First-principles data

With HSE06 ΔSCF on r²SCAN+rVV10 geometries, we obtain for a surface Zr atom (bonded to 6 O; 1.4 Å below the adsorbate-free surface's top heavy atom) beside intact adsorbed NH3 on hydroxylated monoclinic ZrO2(-111), with 4.5 bridging OH per nm² (coverage 0.75 per nm²) (remark: its lab check passed, but had no case like this; a bond of the surface opens; less sure for a transition metal in a compound) a binding energy offset of the zirconium 3d5/2 photoemission peak from the substrate's own peak of 0.39 eV.